Simulation summary

crystal & space group & method & remark & result \\
\hline
HfAl₂BaO₆ & No. 123 & DFT-PBE & - & calculated band gap 2.04 eV \\
Al2AsSb & R3m & PBE+D3 & without LO-TO splitting & highest zone-center phonon frequency 356 cm⁻¹ \\
Al2PAs & R3m & WC & - & calculated band gap 1.30 eV \\
SnNiCuPd & No. 216 & DFT-PBEsol & - & lattice constant a 6.097 Å; density 10.18 g/cm³; mean distance to the nearest neighbour 2.640 Å; shortest distance from Sn to its first shell of neighbours 2.640 Å; longest distance from Sn to its first shell of neighbours 2.640 Å \\